First-principles data

amorphous InGaZnO4 (cooled at 270 K/ps), O atom (bonded to 3 In and 1 Zn; 3.30 Å from the defect) at interstitial H (charge -1; as a hydroxyl; nearest metals Zn at 2.3 Å, In at 2.5 Å, In at 2.6 Å, In at 2.7 Å and In at 2.9 Å) by r²SCAN (remark: not checked against measurements; a learned potential made the glass; metals trap two of the electrons, and in HSE06 such forms are almost never as stable as charge +1; without the cell's charged background, about 0.2 eV higher per unit of positive charge; with the core hole its sign may differ) => initial-state O 1s core-level binding energy shift relative to the O average in the defect-free film 0.68 eV, O 1s binding energy shift without final-state effects, relative to the same atom in the absence of the defect -0.17 eV
CHCHCHCHC(a) → CHCHC(a) + C2H2(a) on the molybdenum (321) surface by harmonic transition-state theory on rev-vdW-DF2 (remark: this method missed its lab check on barriers) => log10 of the forward rate constant in s⁻¹ at 200 °C 5.2, log10 of the forward rate constant in s⁻¹ at 300 °C 6.6, log10 of the forward rate constant in s⁻¹ at 400 °C 7.6, log10 of the reverse rate constant in s⁻¹ at 300 °C, per site at unit coverages 1.3
ZrSiTe (space group P4/nmm), r²SCAN geometry by LAK + Boltzmann transport with a constant mean free path (remark: not checked against measurements; without dispersion, so weakly bound layers or chains may lie too far apart) => three-axis average of the transverse orbital MR at a field-mean free path product of 100 T nm 3.4 %, three-axis average of the transverse orbital MR at a field-mean free path product of 1000 T nm 110 %, orbital LMR at B × MFP = 100 T nm (mean of three axes) 2.7 %, orbital LMR at B × MFP = 1000 T nm (mean of three axes) 58 %
gaseous ZrF3Cl, name: chlorotrifluorozirconium by r2SCAN-D4//ωB97X-D3(BJ) => ionization energy without geometry relaxation 12.36 eV
a-InGaZnO (In:Ga:Zn = 1:3:2), In atom (bonded to 6 O; 2.78 Å from the defect) at interstitial H (charge -1; as a hydroxyl; nearest metals Zn at 2.4 Å, In at 2.7 Å, In at 2.8 Å, Ga at 2.8 Å and Ga at 3.0 Å) by r²SCAN (remark: not checked against measurements; a learned potential made the glass; it may ionize in a larger cell; metals trap two of the electrons, and in HSE06 such forms are almost never as stable as charge +1; without the cell's charged background, about 0.2 eV higher per unit of positive charge; with the core hole its sign may differ) => initial-state In 1s core-level binding energy shift relative to the In average in the defect-free film -0.18 eV, In 1s binding energy shift without final-state effects, relative to the same atom in the absence of the defect -0.03 eV
reaction CH3C(C)CC(CH2)CH2* + O* → CH3C(C)CC(CH)CH2* + OH* on the Ru(10-15) surface by harmonic transition-state theory on RPBE//rev-vdW-DF2 => log10 of the forward rate constant in site⁻¹ s⁻¹ at 200 °C and unit coverages -3.6, log10 of the forward rate constant in site⁻¹ s⁻¹ at 300 °C and unit coverages -0.6, log10 of the forward rate constant in site⁻¹ s⁻¹ at 400 °C and unit coverages 1.5, log10 of the reverse rate constant in s⁻¹ at 300 °C, per site at unit coverages 1.9
zinc-blende GaAs (space group F-43m), gallium–arsenic divacancy (V_Ga–V_As), charge +1, spin 1/2, about Cs symmetry, nucleus: As with 4 Ga at 2.45 to 2.47 Å, 4.08 Å from the atom with the most spin, mean of 2 alike by HSE (remark: sensitive to the k-mesh) => quadrupole coupling constant e²qQ/h of ⁷⁵As 18.6 MHz, nuclear quadrupole coupling asymmetry η 0.34, ∫(ρ↑ − ρ↓) dV over the atom's Voronoi cell 0.046 electrons, s-orbital spin population in the atom's PAW sphere 0.001 electrons, integrated p spin density inside the atomic PAW sphere 0.027 electrons
Ir(111) under 1.5% of biaxial tension by GGA-PBEsol => E_vac − E_F 5.57 eV
a-InGaZnO (In:Ga:Zn = 3:2:1), O atom (bonded to 3 In and 1 Ga at 1.88 to 2.35 Å), pristine structure from quench run 1 by r²SCAN (remark: such values missed their lab check; a learned potential made the glass) => C_Q(¹⁷O) 1.68 MHz, asymmetry parameter of the nuclear quadrupole interaction 0.78
MoOCl4 on the hydroxylated (-111) facet of monoclinic-phase HfO2 bearing both terminal (2.3 nm⁻²) and bridging (2.3 nm⁻²) OH, undissociated, 0.76 molecules/nm² by RPA+rSE@PBEsol//r2SCAN+rVV10 (remark: not checked against measurements; partly dissociated, with a bond stretched by over 18%; a bond of the surface opens) => ΔE_ads (negative means binding) -2.69 eV
delta3-MoN by r2SCAN+rVV10//rev-vdW-DF2 (remark: not checked against measurements) => harmonic formation free energy at 200 °C relative to solid Mo and gaseous N2 at 1 bar -0.373 eV/atom, harmonic formation free energy at 300 °C relative to solid Mo and gaseous N2 at 1 bar -0.328 eV/atom, harmonic formation free energy at 400 °C relative to solid Mo and gaseous N2 at 1 bar -0.284 eV/atom
bixbyite In2O3 (space group Ia-3), F-on-O substitution, q = +1, n_def = 1 × 10²⁰ cm⁻³, no scattering by free carriers by HSE06 (partly with r2SCAN force constants) + T-matrix and Boltzmann transport (remark: the same calculation in r2SCAN missed its lab check on dopants that give free carriers; the defect's scattering is probably a little low; the change in the bonds probably reaches beyond the atoms calculated) => mean inverse phonon lifetime at 0.5 THz from defect-induced force-constant changes alone 0.0039 ns⁻¹, mean inverse phonon lifetime at 1 THz from defect-induced force-constant changes alone 0.072 ns⁻¹, mean inverse phonon lifetime at 1.5 THz from defect-induced force-constant changes alone 0.44 ns⁻¹, mean inverse phonon lifetime at 2 THz from defect-induced force-constant changes alone 1.7 ns⁻¹, mean inverse phonon lifetime at 3 THz from defect-induced force-constant changes alone 13 ns⁻¹, mean inverse phonon lifetime at 4 THz from defect-induced force-constant changes alone 19 ns⁻¹
rutile TiO2 with 2 Al_Ti and 1 V_O per 16-f.u. cell, lowest-energy configuration found, (110) film strained 50% of the way to the SnO2 lattice, space group Cm, ideal rutile axes with a ≤ b by DFT-LDA (remark: not checked against measurements; the rutile cell can't hold a distortion that may lower it; for one orientation of the dopants) => lattice parameter a 4.531 Å, lattice parameter b 4.531 Å, c-axis lattice constant 3.052 Å, V/f.u. 31.31 Å3, largest absolute difference between a cell angle and 90° 1.5 deg
CH2CC adsorbed on Rh(211) by r2SCAN+rVV10//rev-vdW-DF2 (remark: the same calculation in rev-vdW-DF2 missed its lab check; the slab's lower magnetic state isn't used) => formation energy ΔE_f with respect to gaseous CH4 and H2 2.72 eV
an O vacancy near the interface of amorphous SiO2 on amorphous InGaZnO4, 5.9 Å into the amorphous SiO2 from interface 2, total charge 0, reaction: Si-Si + a free H atom → Si• + H-Si, or a bridge of H by r²SCAN (remark: one path at one site in one model; the start is hardly a minimum; not checked against measurements) => energy of the initial state relative to the neutral site alone and a free H atom -0.08 eV
an isolated pair of neutral Rb and Cd atoms, lowest electronic state found, classical scattering by the repulsive part of the potential, by centre-of-mass energy by scalar-relativistic PBE0 (remark: not checked against measurements) => transport cross section at 100 eV 5.02 Å², transport cross section at 300 eV 3.13 Å², transport cross section at 1000 eV 1.77 Å², transport cross section at 3000 eV 0.924 Å²